Relaxed structures from a DFT study of these cases:
- an O vacancy with added 2 F near the interface of SiO2 on 4H-SiC(11-20)
- an O vacancy near the interface of SiO2 on 4H-SiC(11-20)

They can include metastable forms and reference structures, such as a clean host or a free molecule. Learned potentials proposed many of the starting structures, and made any amorphous part.

A periodic cell (C80F2H4O56Si106, charge +1, net moment 1 μB), relaxed in r2SCAN:
248
Lattice="10.6618 0 0 0 10.0772 0 0.455 0.5969 26.1351" pbc="T T T"
C 8.108 2.131 0.522
Si 2.808 0.18 0.624
C 2.82 2.099 0.588
C 6.424 9.534 0.615
Si 8.123 0.23 0.713
Si 4.573 5.207 0.718
C 4.555 7.096 0.666
C 10.055 7.238 0.74
Si 6.346 7.639 0.666
Si 1.015 2.646 0.752
Si 6.332 2.74 0.763
C 0.931 4.544 0.774
C 6.337 4.612 0.815
Si 9.922 5.368 0.78
C 1.092 9.532 0.761
Si 1.182 7.682 0.884
Si 9.018 2.741 2.131
Si 0.124 0.183 2.226
Si 5.447 0.163 2.158
Si 3.694 2.683 2.18
C 3.682 4.566 2.24
C 7.27 7.119 2.227
Si 9.046 7.782 2.232
C 3.674 9.629 2.198
C 9.014 9.669 2.231
C 0.115 2.066 2.251
C 5.459 2.051 2.254
C 9.024 4.632 2.266
Si 1.908 5.173 2.282
Si 7.246 5.235 2.306
Si 3.719 7.725 2.251
C 1.982 7.043 2.372
Si 2.798 0.175 3.746
C 2.788 2.067 3.736
C 8.127 2.095 3.718
C 6.352 9.623 3.725
Si 8.122 0.203 3.757
Si 1.007 2.687 3.784
Si 6.345 2.69 3.778
C 1.011 4.568 3.815
C 6.343 4.579 3.814
Si 4.572 5.208 3.78
Si 9.905 5.22 3.802
C 4.607 7.107 3.779
C 9.911 7.122 3.785
Si 1.032 7.726 3.821
Si 6.375 7.739 3.766
C 1.024 9.616 3.765
Si 0.125 0.171 5.305
Si 5.456 0.169 5.283
C 0.118 2.061 5.318
C 5.454 2.062 5.314
Si 3.676 2.687 5.284
Si 9.008 2.696 5.285
C 3.679 4.576 5.319
C 9.009 4.582 5.33
Si 1.905 5.206 5.334
Si 7.234 5.211 5.334
C 1.914 7.101 5.35
C 7.245 7.107 5.315
Si 3.692 7.726 5.309
Si 9.016 7.736 5.316
C 3.681 9.614 5.293
C 9.006 9.627 5.3
Si 2.787 0.165 6.832
Si 8.116 0.17 6.838
C 2.782 2.059 6.823
C 8.113 2.064 6.834
C 4.574 7.098 6.848
Si 6.348 7.725 6.846
C 1.01 9.614 6.85
C 6.34 9.613 6.835
Si 1.006 2.685 6.852
Si 6.338 2.685 6.85
C 1.01 4.572 6.87
C 6.341 4.573 6.871
Si 4.567 5.205 6.854
Si 9.898 5.209 6.858
C 9.902 7.104 6.857
Si 1.018 7.725 6.867
C 5.441 2.055 8.395
C 10.77 2.058 8.397
Si 3.665 2.68 8.357
Si 8.997 2.684 8.376
C 3.675 4.568 8.397
C 9.004 4.571 8.393
Si 1.9 5.202 8.4
Si 7.23 5.203 8.399
C 1.904 7.097 8.403
C 7.235 7.097 8.39
Si 3.68 7.716 8.378
Si 9.01 7.723 8.389
C 3.671 9.604 8.377
C 8.999 9.612 8.382
Si 5.445 10.237 8.377
Si 10.775 10.242 8.386
C 2.767 2.047 9.878
C 8.096 2.053 9.92
Si 0.991 2.68 9.935
Si 6.326 2.677 9.934
C 1.009 4.566 9.941
C 6.337 4.563 9.947
Si 4.565 5.195 9.935
Si 9.895 5.2 9.919
C 4.573 7.085 9.91
C 9.902 7.094 9.928
Si 1.013 7.719 9.932
Si 6.346 7.716 9.922
C 0.995 9.612 9.932
C 6.328 9.605 9.926
Si 2.774 10.229 9.909
Si 8.104 10.235 9.916
Si 3.646 2.671 11.392
Si 3.683 7.69 11.437
C 5.419 2.049 11.494
C 10.735 2.065 11.5
Si 8.969 2.68 11.452
C 3.679 4.55 11.484
C 9.001 4.565 11.454
Si 1.909 5.198 11.472
Si 7.228 5.194 11.474
C 1.908 7.09 11.465
C 7.254 7.09 11.462
Si 9.028 7.721 11.465
C 3.661 9.579 11.454
C 8.982 9.607 11.458
Si 5.423 10.23 11.463
Si 10.757 10.243 11.47
C 2.689 2.001 12.825
C 4.621 7.013 12.926
C 8.046 2.025 13.003
Si 0.976 2.71 13.038
Si 6.3 2.675 13.042
C 1.043 4.606 13.027
Si 9.93 5.218 12.955
C 9.928 7.1 13.012
Si 1.049 7.73 13.012
Si 6.359 7.708 12.979
C 0.973 9.603 13.011
C 6.283 9.61 13.008
Si 2.737 10.206 12.967
Si 8.065 10.205 12.994
C 6.343 4.545 13.064
Si 4.563 5.131 13.062
Si 3.481 2.529 14.333
Si 8.957 2.712 14.439
Si 3.848 7.65 14.432
C 9.046 4.588 14.457
Si 7.318 5.258 14.493
C 7.228 7.111 14.535
C 2.055 7.198 14.537
Si 8.994 7.678 14.545
C 3.691 9.523 14.498
C 8.962 9.535 14.477
Si 10.676 10.197 14.518
C 5.288 2.032 14.643
C 10.699 2.015 14.579
C 3.603 4.438 14.619
Si 1.915 5.306 14.577
Si 5.454 10.189 14.609
H 2.779 1.853 15.431
H 8.478 9.92 15.384
O 0.919 5.06 15.827
O 4.75 7.237 15.761
O 3.04 9.468 15.796
O 5.344 2.697 15.913
F 6.718 4.811 15.902
Si 9.978 5.297 15.925
O 9.67 6.908 15.868
O 6.186 9.433 15.865
O 0.54 9.453 15.873
O 8.42 2.318 15.95
O 0.303 2.422 15.979
Si 6.287 7.785 16.021
Si 1.756 8.39 15.976
Si 4.263 3.961 16.308
Si 9.647 2.782 16.945
F 2.966 3.332 17
O 9.557 4.402 17.215
O 6.975 7.446 17.449
O 1.681 7.594 17.36
O 4.788 4.862 17.518
O 9.63 2.036 18.337
Si 7.233 8.097 18.941
Si 1.775 7.845 18.959
O 8.657 8.886 18.964
Si 4.766 4.453 19.091
O 3.332 8.188 19.188
O 5.929 9.026 19.152
O 0.662 8.957 19.333
O 4.185 2.984 19.351
O 6.304 4.451 19.531
O 3.936 0.494 19.581
Si 9.377 2.13 19.932
O 3.882 5.493 19.923
O 1.486 6.53 19.859
Si 4.479 9.1 19.854
Si 9.875 9.231 20.003
Si 3.449 1.857 20.218
O 1.848 2.053 20.184
O 7.311 7.072 20.179
O 7.847 2.474 20.274
O 9.761 0.682 20.483
O 10.289 3.245 20.651
Si 7.005 3.736 20.8
Si 2.561 5.771 20.814
Si 1.104 3.016 21.254
O 1.877 4.429 21.366
O 9.768 8.412 21.382
O 4.627 8.703 21.412
O 7.874 4.895 21.49
Si 7.258 6.378 21.643
O 3.785 1.861 21.796
O 5.902 3.296 21.868
O 3.072 6.667 22.065
O 5.721 6.415 22.172
Si 4.471 7.424 22.395
Si 5.048 2.232 22.707
O 1.06 2.348 22.741
O 8.159 7.054 22.796
Si 9.046 8.396 22.821
O 5.92 0.921 22.995
O 8.05 9.625 23.119
Si 7.219 0.674 23.923
O 8.086 2.048 23.936
O 4.47 7.943 23.922
O 10.054 3.783 24.031
O 10.193 8.321 23.963
O 4.548 2.887 24.081
Si 0.877 3.152 24.133
O 2.238 4.045 24.335
O 7.596 4.576 24.441
Si 8.659 3.326 24.742
Si 3.641 3.684 25.129
Si 3.981 8.377 25.384
Si 10.319 9 25.411
O 6.494 10.473 25.38
O 4.321 5.114 25.535
Si 7.772 5.812 25.503
O 7.458 7.436 25.476
O 0.983 9.977 25.542
O 3.883 10.015 25.49
O 9.163 10.131 25.532
O 0.774 2.465 25.608
H 6.02 2.888 25.739
O 9.383 5.662 25.678
O 2.489 7.766 25.701
H 1.911 5.541 26.038

A periodic cell (C80F2H4O56Si106, charge +2), relaxed in r2SCAN:
248
Lattice="10.6618 0 0 0 10.0772 0 0.455 0.5969 26.1351" pbc="T T T"
C 8.108 2.126 0.529
Si 2.814 0.17 0.608
C 2.827 2.093 0.593
C 6.425 9.533 0.623
Si 8.133 0.228 0.715
Si 4.572 5.209 0.726
C 4.553 7.095 0.667
C 10.052 7.236 0.741
Si 6.346 7.634 0.663
C 1.089 9.53 0.745
Si 1.024 2.648 0.772
Si 6.337 2.739 0.774
C 0.933 4.544 0.774
C 6.334 4.611 0.817
Si 9.92 5.366 0.778
Si 1.174 7.678 0.888
Si 9.026 2.741 2.136
Si 0.131 0.183 2.224
Si 5.455 0.166 2.163
Si 3.702 2.682 2.185
C 3.685 4.566 2.247
C 7.275 7.12 2.221
Si 3.724 7.728 2.248
Si 9.051 7.782 2.231
C 3.678 9.631 2.19
C 9.022 9.67 2.231
C 0.123 2.066 2.265
C 5.465 2.052 2.263
C 9.03 4.631 2.267
Si 1.913 5.176 2.28
Si 7.252 5.235 2.302
C 1.987 7.048 2.372
Si 2.808 0.18 3.743
C 2.799 2.07 3.744
C 8.137 2.098 3.72
C 6.362 9.626 3.724
Si 8.132 0.206 3.755
Si 1.02 2.692 3.792
Si 6.357 2.695 3.781
C 1.02 4.572 3.815
C 6.352 4.583 3.813
Si 4.583 5.213 3.777
Si 9.915 5.224 3.799
C 4.616 7.111 3.774
C 9.921 7.124 3.781
Si 1.041 7.73 3.821
Si 6.385 7.742 3.761
C 1.035 9.619 3.76
Si 0.138 0.178 5.301
Si 5.47 0.176 5.278
C 0.133 2.067 5.324
C 5.469 2.068 5.314
Si 3.693 2.693 5.288
Si 9.023 2.704 5.286
C 3.692 4.581 5.318
C 9.023 4.588 5.327
Si 1.92 5.215 5.329
Si 7.249 5.219 5.328
C 1.929 7.108 5.345
C 7.26 7.113 5.307
Si 3.706 7.734 5.302
Si 9.03 7.742 5.31
C 3.695 9.622 5.289
C 9.021 9.633 5.295
Si 2.803 0.175 6.826
Si 8.133 0.179 6.831
C 2.8 2.068 6.835
C 8.132 2.072 6.834
Si 6.357 2.695 6.844
Si 4.59 5.217 6.841
C 4.592 7.109 6.838
C 9.921 7.113 6.85
Si 6.367 7.735 6.834
C 1.028 9.623 6.844
C 6.359 9.622 6.825
Si 1.026 2.696 6.854
C 1.027 4.581 6.864
C 6.359 4.583 6.864
Si 9.917 5.219 6.851
Si 1.034 7.735 6.859
C 5.466 2.067 8.385
C 10.795 2.071 8.4
Si 3.692 2.692 8.367
Si 9.022 2.697 8.374
C 3.692 4.578 8.381
C 9.026 4.583 8.385
Si 1.921 5.218 8.387
Si 7.255 5.217 8.386
C 1.926 7.111 8.395
C 7.257 7.109 8.376
Si 3.7 7.733 8.363
Si 9.031 7.736 8.377
C 3.691 9.62 8.37
C 9.021 9.623 8.373
Si 5.467 10.25 8.361
Si 10.795 10.254 8.377
C 2.79 2.061 9.91
C 8.13 2.068 9.919
Si 1.019 2.699 9.938
Si 6.357 2.692 9.913
C 1.028 4.583 9.928
C 6.366 4.579 9.932
Si 4.599 5.218 9.897
Si 9.916 5.218 9.91
C 4.596 7.105 9.892
C 9.926 7.109 9.917
Si 1.034 7.736 9.919
Si 6.373 7.731 9.902
C 1.018 9.627 9.923
C 6.355 9.619 9.904
Si 2.792 10.245 9.902
Si 8.131 10.249 9.904
Si 3.688 2.687 11.418
C 3.691 4.564 11.424
C 9.032 4.578 11.447
C 7.284 7.1 11.438
Si 3.703 7.725 11.411
C 3.682 9.614 11.443
C 9.014 9.624 11.445
Si 5.454 10.243 11.43
C 5.455 2.064 11.46
C 10.79 2.084 11.506
Si 9.017 2.693 11.451
Si 1.926 5.226 11.453
Si 7.259 5.213 11.463
C 1.929 7.115 11.458
Si 9.053 7.738 11.451
Si 10.787 10.262 11.459
C 4.647 7.062 12.884
Si 6.395 7.725 12.947
C 2.747 2.031 12.963
C 8.106 2.043 12.992
Si 6.368 2.687 12.975
C 1.058 4.624 13.005
C 6.368 4.565 13.047
Si 4.608 5.211 12.959
Si 9.926 5.243 12.963
C 9.943 7.12 13.007
Si 1.061 7.761 13.001
C 0.997 9.633 13.002
C 6.323 9.606 12.955
Si 2.771 10.212 12.983
Si 8.097 10.22 12.976
Si 1.013 2.733 13.06
Si 3.719 2.737 14.307
C 3.54 4.544 14.335
Si 8.992 2.73 14.45
Si 3.852 7.66 14.402
C 5.417 1.999 14.487
C 9.044 4.606 14.472
Si 7.3 5.278 14.525
C 7.238 7.135 14.518
C 2.054 7.247 14.534
Si 9.004 7.697 14.543
C 3.718 9.511 14.467
C 8.979 9.554 14.468
Si 5.464 10.161 14.517
Si 10.69 10.221 14.509
C 10.74 2.04 14.58
Si 1.914 5.394 14.565
H 8.492 9.942 15.371
O 5.818 2.628 15.737
O 4.74 7.236 15.734
O 0.945 5.066 15.811
O 3.047 9.535 15.78
O 6.187 9.453 15.81
H 3.328 2.383 15.905
Si 9.995 5.311 15.93
O 9.684 6.92 15.866
O 0.552 9.496 15.872
O 8.514 2.309 15.973
O 0.402 2.427 15.979
F 6.687 4.93 15.956
Si 6.271 7.801 15.993
Si 1.776 8.443 15.982
Si 4.625 2.668 16.816
Si 9.743 2.779 16.953
O 9.625 4.398 17.224
O 6.905 7.452 17.439
O 1.651 7.64 17.361
O 4.357 4.052 17.528
F 4.634 1.348 17.631
O 9.739 2.026 18.342
Si 7.126 8.078 18.945
Si 1.669 7.871 18.97
O 8.559 8.84 18.977
O 5.817 9.014 19.143
Si 4.473 4.259 19.162
O 3.231 8.157 19.244
O 0.559 8.999 19.311
O 6.035 4.389 19.476
O 3.903 2.903 19.733
O 3.608 5.468 19.712
Si 9.271 2.107 19.893
O 1.307 6.576 19.883
Si 4.406 9.015 19.926
O 3.806 10.477 19.862
O 7.717 2.492 20.034
Si 9.771 9.216 20.007
O 7.165 7.038 20.175
O 1.645 1.873 20.377
O 9.56 0.657 20.488
Si 3.236 1.698 20.532
O 10.114 3.205 20.716
Si 6.852 3.677 20.693
Si 2.388 5.74 20.763
Si 0.921 2.974 21.32
O 1.717 4.383 21.306
O 7.743 4.819 21.383
O 9.719 8.386 21.384
O 4.642 8.543 21.443
Si 7.17 6.307 21.624
O 5.805 3.143 21.775
O 3.015 6.545 22.023
O 3.616 1.746 22.09
O 5.652 6.257 22.207
Si 4.412 7.28 22.416
Si 5.005 2.177 22.775
O 0.937 2.333 22.809
O 8.104 6.99 22.752
Si 8.994 8.337 22.821
O 5.9 0.879 23.038
O 8.012 9.571 23.145
Si 7.219 0.651 23.939
O 8.088 2.029 23.935
O 4.406 7.836 23.928
O 10.144 8.27 23.969
O 4.639 2.951 24.127
O 10.04 3.82 24.09
Si 0.849 3.158 24.185
O 2.246 4.006 24.33
O 7.581 4.567 24.443
Si 8.64 3.316 24.749
Si 3.649 3.689 25.143
Si 3.964 8.347 25.38
Si 10.305 8.979 25.401
O 6.493 10.486 25.404
Si 7.76 5.809 25.5
O 7.44 7.434 25.464
O 0.971 9.968 25.533
O 3.879 9.99 25.474
O 9.157 10.122 25.53
O 0.76 2.462 25.649
O 4.296 5.131 25.553
O 9.367 5.679 25.686
O 2.471 7.751 25.709
H 6.033 2.877 25.752
H 1.915 5.536 26.038

A periodic cell (C80F2H4O56Si106, charge +2), relaxed in r2SCAN:
248
Lattice="10.6618 0 0 0 10.0772 0 0.455 0.5969 26.1351" pbc="T T T"
C 8.102 2.136 0.521
Si 2.807 0.192 0.618
C 2.815 2.106 0.585
C 6.418 9.539 0.607
Si 8.123 0.239 0.712
Si 1.009 2.65 0.742
Si 4.566 5.212 0.71
C 4.548 7.101 0.664
C 10.049 7.242 0.74
Si 6.341 7.64 0.661
Si 6.326 2.745 0.756
C 0.924 4.549 0.772
C 6.33 4.617 0.81
Si 9.914 5.37 0.775
C 1.085 9.539 0.755
Si 1.175 7.678 0.884
Si 9.011 2.743 2.127
Si 0.117 0.186 2.233
Si 5.445 0.17 2.156
C 0.111 2.068 2.248
Si 3.687 2.688 2.175
C 3.676 4.571 2.238
C 7.266 7.122 2.225
Si 3.718 7.729 2.247
Si 9.041 7.784 2.234
C 3.668 9.633 2.195
C 9.009 9.672 2.232
C 5.453 2.056 2.252
C 9.019 4.634 2.265
Si 1.9 5.175 2.277
Si 7.238 5.237 2.3
C 1.98 7.048 2.373
Si 2.798 0.179 3.748
C 2.785 2.07 3.735
C 8.123 2.097 3.717
C 6.349 9.625 3.722
Si 8.118 0.205 3.76
Si 1.004 2.69 3.781
Si 6.34 2.693 3.775
C 1.007 4.57 3.814
C 6.338 4.581 3.813
Si 4.566 5.211 3.776
Si 9.899 5.222 3.8
C 4.604 7.109 3.778
C 9.909 7.123 3.784
Si 1.03 7.727 3.825
Si 6.372 7.74 3.766
C 1.022 9.618 3.763
Si 0.123 0.173 5.309
Si 5.454 0.17 5.286
C 0.116 2.062 5.317
C 5.452 2.062 5.313
Si 3.674 2.689 5.282
Si 9.005 2.699 5.284
C 3.677 4.577 5.319
C 9.006 4.583 5.33
Si 1.903 5.208 5.333
Si 7.23 5.213 5.332
C 7.244 7.108 5.314
Si 3.692 7.727 5.311
Si 9.015 7.736 5.318
C 3.681 9.615 5.293
C 9.005 9.627 5.299
C 1.914 7.101 5.35
Si 2.788 0.165 6.835
Si 8.115 0.17 6.842
C 2.782 2.059 6.823
C 8.113 2.062 6.834
Si 6.338 2.687 6.849
C 4.574 7.098 6.847
Si 6.348 7.725 6.848
C 1.01 9.613 6.849
C 6.341 9.613 6.833
Si 1.006 2.687 6.851
C 1.01 4.572 6.87
C 6.34 4.573 6.871
Si 4.566 5.206 6.854
Si 9.898 5.21 6.857
C 9.902 7.104 6.856
Si 1.018 7.725 6.87
C 5.442 2.054 8.394
C 10.77 2.057 8.397
Si 3.666 2.682 8.357
Si 8.998 2.686 8.375
C 3.675 4.567 8.396
C 9.005 4.57 8.393
Si 1.901 5.203 8.4
Si 7.232 5.204 8.398
C 1.906 7.096 8.403
C 7.236 7.096 8.39
Si 3.682 7.715 8.381
Si 9.011 7.722 8.391
C 3.673 9.603 8.376
C 9.001 9.61 8.382
Si 5.446 10.236 8.38
Si 10.775 10.242 8.389
C 2.768 2.045 9.878
C 8.098 2.05 9.919
Si 0.993 2.682 9.934
Si 6.329 2.678 9.932
C 1.012 4.565 9.941
C 6.339 4.562 9.947
Si 4.567 5.195 9.935
Si 9.897 5.201 9.92
C 4.576 7.083 9.911
C 9.905 7.093 9.927
Si 1.016 7.718 9.934
Si 6.349 7.714 9.924
C 0.998 9.61 9.932
C 6.331 9.604 9.926
Si 2.776 10.228 9.912
Si 8.105 10.234 9.919
Si 3.649 2.671 11.39
Si 3.686 7.688 11.44
C 5.421 2.046 11.493
C 10.738 2.063 11.5
Si 8.972 2.681 11.451
C 3.682 4.548 11.484
C 9.004 4.564 11.454
Si 1.912 5.198 11.473
Si 7.232 5.194 11.475
C 1.911 7.089 11.466
C 7.257 7.088 11.462
Si 9.032 7.719 11.467
C 3.665 9.577 11.454
C 8.986 9.606 11.458
Si 5.426 10.227 11.465
Si 10.759 10.242 11.473
C 2.693 1.999 12.826
C 4.624 7.012 12.928
C 8.05 2.022 13.005
Si 0.978 2.711 13.037
Si 6.304 2.674 13.038
C 1.048 4.604 13.028
Si 9.933 5.218 12.958
C 9.931 7.099 13.013
Si 1.053 7.729 13.015
Si 6.365 7.705 12.982
C 0.976 9.602 13.011
C 6.286 9.607 13.009
Si 2.742 10.203 12.969
Si 8.07 10.204 12.997
C 6.346 4.542 13.064
Si 4.567 5.129 13.065
Si 3.481 2.53 14.336
Si 8.959 2.714 14.442
Si 3.854 7.643 14.438
C 9.051 4.588 14.459
Si 7.323 5.256 14.497
C 7.232 7.109 14.538
C 2.06 7.199 14.539
Si 8.999 7.677 14.549
C 3.693 9.521 14.501
C 8.965 9.535 14.48
Si 10.682 10.196 14.521
C 10.703 2.014 14.583
C 3.609 4.436 14.621
Si 1.921 5.305 14.581
Si 5.465 10.183 14.615
C 5.287 2.025 14.655
H 2.775 1.85 15.429
H 8.484 9.921 15.387
O 0.925 5.058 15.829
O 4.754 7.234 15.765
O 3.044 9.473 15.792
O 8.422 2.316 15.949
O 5.354 2.692 15.912
F 6.717 4.805 15.9
Si 9.983 5.296 15.931
O 9.678 6.907 15.869
O 6.193 9.427 15.868
O 0.546 9.454 15.875
O 0.303 2.42 15.976
Si 6.292 7.779 16.031
Si 1.76 8.391 15.984
Si 4.27 3.959 16.314
Si 9.646 2.78 16.95
F 2.978 3.314 16.995
O 9.56 4.399 17.216
O 1.687 7.592 17.362
O 4.789 4.863 17.521
O 6.982 7.438 17.454
O 9.627 2.03 18.337
Si 7.237 8.094 18.947
Si 1.779 7.843 18.964
O 8.661 8.882 18.964
Si 4.77 4.453 19.098
O 5.932 9.022 19.149
O 3.336 8.186 19.188
O 0.666 8.954 19.333
O 4.186 2.985 19.351
O 6.309 4.449 19.531
O 3.941 0.493 19.577
Si 9.377 2.125 19.935
O 3.889 5.494 19.93
O 1.489 6.526 19.859
Si 4.483 9.1 19.852
Si 9.879 9.228 20.002
Si 3.448 1.855 20.213
O 1.847 2.051 20.178
O 7.314 7.072 20.186
O 7.848 2.468 20.281
O 9.765 0.678 20.486
O 10.289 3.245 20.647
Si 7.007 3.733 20.801
Si 2.564 5.769 20.817
Si 1.104 3.015 21.246
O 1.881 4.425 21.368
O 9.768 8.409 21.382
O 4.631 8.702 21.411
O 7.874 4.89 21.497
Si 7.259 6.373 21.648
O 3.779 1.859 21.793
O 5.901 3.294 21.869
O 3.073 6.665 22.069
O 5.724 6.415 22.182
Si 4.473 7.423 22.391
Si 5.042 2.232 22.7
O 1.056 2.348 22.737
O 8.163 7.048 22.805
Si 9.046 8.391 22.817
O 5.911 0.918 22.996
O 8.05 9.62 23.126
Si 7.213 0.673 23.912
O 8.082 2.044 23.938
O 4.468 7.946 23.921
O 10.049 3.789 24.03
O 10.194 8.322 23.964
O 4.542 2.884 24.08
Si 0.872 3.155 24.123
O 2.229 4.052 24.336
O 7.587 4.575 24.44
Si 8.654 3.328 24.731
Si 3.636 3.69 25.117
Si 3.975 8.383 25.375
Si 10.31 8.996 25.409
O 6.493 10.475 25.38
O 4.314 5.119 25.53
Si 7.765 5.817 25.493
O 7.453 7.442 25.474
O 3.876 10.021 25.488
O 9.168 10.137 25.537
O 0.768 2.467 25.603
O 0.978 9.985 25.554
H 6.015 2.885 25.734
O 9.375 5.669 25.675
O 2.481 7.775 25.701
H 1.902 5.543 26.033

A periodic cell (C80F2H4O56Si106, charge +3, net moment 1 μB), relaxed in r2SCAN:
248
Lattice="10.6618 0 0 0 10.0772 0 0.455 0.5969 26.1351" pbc="T T T"
C 8.105 2.137 0.519
Si 2.839 0.215 0.608
C 2.824 2.117 0.582
C 6.431 9.537 0.6
Si 8.124 0.246 0.713
Si 1.015 2.643 0.729
Si 4.57 5.213 0.706
C 4.548 7.104 0.659
C 10.039 7.236 0.744
Si 6.343 7.641 0.66
C 1.081 9.581 0.718
Si 6.329 2.746 0.752
C 0.923 4.546 0.766
C 6.332 4.618 0.804
Si 9.906 5.348 0.779
Si 1.158 7.615 0.878
Si 9.007 2.733 2.125
Si 5.452 0.171 2.154
C 0.12 2.051 2.235
C 5.457 2.058 2.248
Si 3.694 2.692 2.178
C 3.678 4.578 2.235
C 7.261 7.117 2.226
Si 3.725 7.735 2.243
Si 9.026 7.778 2.249
C 3.67 9.637 2.188
C 9.003 9.664 2.235
Si 0.097 0.168 2.268
C 9.019 4.625 2.265
Si 1.902 5.166 2.274
Si 7.236 5.232 2.3
C 1.978 7.064 2.371
Si 2.799 0.182 3.745
C 2.789 2.071 3.732
C 8.126 2.093 3.715
C 6.346 9.623 3.722
Si 8.113 0.204 3.768
Si 1.01 2.684 3.781
Si 6.342 2.692 3.776
C 1.006 4.57 3.808
C 6.337 4.58 3.811
Si 4.567 5.213 3.779
Si 9.897 5.217 3.803
C 4.599 7.111 3.775
C 9.905 7.119 3.785
Si 1.022 7.726 3.835
Si 6.368 7.739 3.769
C 1.022 9.614 3.769
Si 0.119 0.173 5.316
Si 5.452 0.171 5.286
C 0.116 2.062 5.313
C 5.452 2.062 5.311
Si 3.676 2.689 5.285
Si 9.005 2.697 5.286
C 3.675 4.577 5.317
C 9.004 4.581 5.33
Si 1.902 5.205 5.335
Si 7.229 5.212 5.334
C 1.91 7.099 5.349
C 7.24 7.107 5.315
Si 3.688 7.728 5.311
Si 9.009 7.735 5.323
C 3.677 9.616 5.29
C 9.002 9.626 5.302
Si 2.784 0.166 6.834
Si 8.112 0.17 6.844
C 2.78 2.059 6.822
C 8.111 2.063 6.833
Si 6.337 2.686 6.85
C 4.571 7.099 6.846
Si 6.344 7.726 6.85
C 6.338 9.613 6.834
Si 1.004 2.686 6.852
C 1.007 4.572 6.869
C 6.337 4.572 6.87
Si 4.564 5.207 6.854
Si 9.895 5.21 6.859
C 9.899 7.103 6.857
Si 1.014 7.725 6.872
C 1.008 9.613 6.851
C 5.438 2.054 8.393
C 10.767 2.057 8.395
Si 3.664 2.682 8.356
Si 8.995 2.685 8.376
C 3.672 4.568 8.396
C 9.002 4.57 8.393
Si 1.898 5.203 8.4
Si 7.23 5.205 8.398
C 1.902 7.096 8.403
C 7.233 7.096 8.39
Si 3.678 7.717 8.381
Si 9.007 7.723 8.393
C 3.67 9.604 8.376
C 8.998 9.611 8.383
Si 5.443 10.236 8.38
Si 10.772 10.242 8.39
C 2.764 2.046 9.877
C 8.094 2.051 9.92
Si 0.989 2.682 9.932
Si 6.327 2.679 9.927
C 1.008 4.566 9.942
C 6.335 4.562 9.947
Si 4.564 5.197 9.934
Si 9.894 5.202 9.921
C 4.573 7.084 9.912
C 9.902 7.094 9.929
Si 1.012 7.719 9.935
Si 6.345 7.714 9.925
C 0.995 9.611 9.933
C 6.328 9.604 9.927
Si 2.772 10.229 9.911
Si 8.103 10.233 9.92
Si 3.644 2.675 11.386
Si 8.968 2.682 11.45
Si 3.683 7.689 11.44
C 5.414 2.045 11.492
C 10.733 2.064 11.5
C 3.678 4.551 11.485
C 9.001 4.565 11.457
Si 1.908 5.2 11.472
Si 7.231 5.194 11.472
C 1.908 7.09 11.467
C 7.255 7.087 11.464
Si 9.03 7.72 11.469
C 3.663 9.578 11.456
C 8.984 9.607 11.459
Si 5.424 10.225 11.465
Si 10.757 10.243 11.473
C 2.688 2.003 12.823
C 4.623 7.016 12.932
C 8.042 2.021 13.01
Si 0.97 2.715 13.033
Si 6.306 2.677 13.014
C 1.045 4.608 13.03
Si 9.93 5.221 12.961
C 9.93 7.102 13.016
Si 1.051 7.732 13.015
Si 6.366 7.702 12.986
C 0.975 9.605 13.012
C 6.288 9.606 13.01
Si 2.739 10.209 12.965
Si 8.072 10.202 12.998
C 6.34 4.539 13.065
Si 4.563 5.132 13.063
Si 3.462 2.545 14.332
Si 8.955 2.717 14.446
Si 3.86 7.641 14.447
C 9.049 4.59 14.463
Si 7.321 5.253 14.498
C 7.231 7.105 14.543
C 2.063 7.209 14.541
C 3.69 9.539 14.511
C 8.964 9.536 14.483
Si 10.682 10.198 14.522
C 10.699 2.017 14.584
C 3.609 4.439 14.625
Si 1.918 5.311 14.582
Si 8.999 7.676 14.553
Si 5.485 10.169 14.619
C 5.267 2.014 14.691
H 2.764 1.855 15.426
H 8.486 9.924 15.391
O 0.925 5.064 15.831
O 4.754 7.237 15.774
O 3.044 9.487 15.786
O 5.346 2.668 15.92
F 6.693 4.783 15.887
Si 9.982 5.299 15.937
O 9.679 6.91 15.872
O 6.202 9.42 15.876
O 0.547 9.463 15.878
O 8.42 2.317 15.953
O 0.301 2.423 15.971
Si 6.298 7.77 16.042
Si 1.757 8.398 15.989
Si 4.262 3.969 16.322
Si 9.646 2.78 16.954
F 2.98 3.301 16.994
O 9.56 4.399 17.219
O 1.695 7.599 17.363
O 4.786 4.867 17.525
O 6.989 7.427 17.461
O 9.635 2.024 18.336
Si 1.787 7.847 18.968
Si 7.245 8.093 18.951
O 8.671 8.877 18.964
Si 4.774 4.455 19.105
O 5.94 9.024 19.145
O 3.346 8.182 19.187
O 4.199 2.98 19.343
O 0.675 8.961 19.334
O 6.313 4.46 19.532
O 3.942 0.491 19.578
Si 9.377 2.123 19.933
O 3.886 5.489 19.935
O 1.491 6.53 19.861
Si 4.491 9.099 19.85
Si 9.887 9.23 20
Si 3.451 1.856 20.205
O 1.852 2.061 20.166
O 7.319 7.078 20.197
O 7.848 2.47 20.271
O 9.763 0.677 20.489
O 10.288 3.244 20.646
Si 7.013 3.736 20.797
Si 2.561 5.771 20.82
Si 1.106 3.019 21.237
O 1.875 4.431 21.375
O 9.78 8.409 21.384
O 4.643 8.699 21.409
O 7.882 4.889 21.499
Si 7.265 6.37 21.652
O 3.777 1.867 21.788
O 5.908 3.297 21.867
O 3.076 6.666 22.072
O 5.731 6.41 22.191
Si 4.479 7.42 22.385
Si 5.044 2.235 22.689
O 1.059 2.346 22.73
O 8.17 7.045 22.811
Si 9.05 8.389 22.81
O 5.909 0.917 22.986
O 8.062 9.617 23.141
Si 7.209 0.675 23.901
O 8.084 2.042 23.934
O 4.469 7.946 23.918
O 10.055 3.791 24.038
O 10.203 8.319 23.966
O 4.548 2.883 24.076
Si 0.878 3.156 24.11
O 2.231 4.057 24.335
O 7.592 4.575 24.438
Si 8.656 3.326 24.723
Si 3.644 3.698 25.104
Si 3.987 8.385 25.369
Si 10.276 8.964 25.416
O 6.499 10.472 25.373
O 4.314 5.126 25.526
Si 7.766 5.819 25.486
O 7.463 7.448 25.475
O 3.872 10.023 25.482
O 9.22 10.17 25.543
O 0.787 2.448 25.587
O 1.009 9.955 25.59
H 6.019 2.884 25.73
O 9.378 5.68 25.669
O 2.476 7.79 25.692
H 1.898 5.531 26.021
